DFT results

- Sc$_{3}$As$_{2}$Se (P$\bar{3}$m1): DFT (PBEsol) DOS within ~0.2 eV of E$_{F}$ 0.284 states/eV per atom
- TiW2Al6 (C222), at 3 GPa: vdW-DF DOS within ~0.2 eV of E$_{F}$ 0.785 states/eV per atom
- CeFe₂Al₃ intermetallic (P6/mmm, no. 191): LDA+SOC (remark: not the ground state) DOS within ~0.2 eV of E$_{F}$ 1.737 states/eV per atom, largest local spin magnetic moment μ$_{spin}$ 0.874 μB, maximum absolute site-resolved orbital moment m$_{orb}$ 0.081 μB
- Ca$_{2}$NiAu$_{3}$Ga$_{4}$ (P$\bar{4}$m2), +1.2% biaxial strain in the (100) plane: DFT (PBEsol) DOS within ~0.2 eV of E$_{F}$ 0.476 states/eV per atom, mean in-plane normal stress in the tension-positive convention 1.477 GPa
- TiAg$_{5}$ (Cmmm), on the lattice of MnAg5: DFT (r2SCAN) (remark: doubtful) DOS within ~0.2 eV of E$_{F}$ 0.535 states/eV per atom, spin polarisation in the vicinity of the Fermi level 21.55 %
- BaSbAs$_{2}$ (C2/m): DFT (r2SCAN) DOS within ~0.2 eV of E$_{F}$ 0.050 states/eV per atom
- Ni$_{2}$PtCu$_{4}$Al$_{3}$ (P3m1), at 16 GPa: SG4 DOS within ~0.2 eV of E$_{F}$ 0.373 states/eV per atom
- LuNiGa5 (P4/mmm), +3% biaxial strain in the (001) plane: MS-B86bl DOS within ~0.2 eV of E$_{F}$ 0.368 states/eV per atom
- Pd$_{6}$NiBi (P4/mmm), +2% uniaxial strain along [001]: DFT (LDA) DOS within ~0.2 eV of E$_{F}$ 1.456 states/eV per atom, spin polarisation in the vicinity of the Fermi level -36.58 %, largest local spin magnetic moment μ$_{spin}$ 0.586 μB, magneto-crystalline anisotropy energy per atom (positive values indicate an easy axis) -0.040 meV/atom, uniaxial magnetocrystalline anisotropy constant K$_{u}$ (positive for easy axis) -0.428 MJ/m³, μ$_{orb}$ of the most magnetic element 0.075 μB
- KAgCl$_{3}$ (R$\bar{3}$c), +1.6% biaxial strain in the (0001) plane: SCAN DOS within ~0.2 eV of E$_{F}$ 0.275 states/eV per atom
- La3Ga (P4/mmm): DFT (r2SCAN) DOS within ~0.2 eV of E$_{F}$ 1.324 states/eV per atom, average v$_{F}$ 3.200 10⁵ m/s, G$_{VRH}$ 12.45 GPa, polycrystalline Young's modulus (Hill) 32.52 GPa, elastic stiffness constant C$_{11}$ 50.33 GPa, elastic stiffness constant C$_{12}$ 21.16 GPa
- TaW$_{2}$Ti$_{4}$Nb$_{2}$ (C2/m): N12 DOS within ~0.2 eV of E$_{F}$ 1.484 states/eV per atom
- ReNi4 (I4/m): hybrid DFT (HSE06) DOS within ~0.2 eV of E$_{F}$ 0.344 states/eV per atom, G$_{VRH}$ 128.8 GPa, polycrystalline Young's modulus (Hill) 333.5 GPa, elastic stiffness constant C$_{11}$ 398.8 GPa, elastic stiffness constant C$_{12}$ 192.4 GPa, elastic stiffness constant C$_{13}$ 216.6 GPa
- Co$_{2}$CuSn$_{4}$ (C2/m): DFT (PBEsol) DOS within ~0.2 eV of E$_{F}$ 0.713 states/eV per atom
- MgTaCo$_{2}$ (Fm$\bar{3}$m), on the lattice of MgZrCo2: MS1 DOS within ~0.2 eV of E$_{F}$ 0.630 states/eV per atom, average v$_{F}$ 3.331 10⁵ m/s, spin polarisation in the vicinity of the Fermi level 7.05 %, largest local spin magnetic moment μ$_{spin}$ 0.967 μB
- Mg$_{2}$HfPO$_{6}$ (R3): AM05 (remark: doubtful: the average over energy may be far from the value at the Fermi level itself, and can even change the other way) DOS within ~0.2 eV of E$_{F}$ 0.486 states/eV per atom